According to HSEsol, HfNbWAl9 (Fmm2) has a N(E) within ~0.4 eV of E<sub>F</sub> of 0.140 states/eV per atom.

According to MACE-MPA-0 (machine-learned potential), BaSr3S4 (P4/mmm) (at 2 GPa) has an atomic volume of 28 Å^3/atom.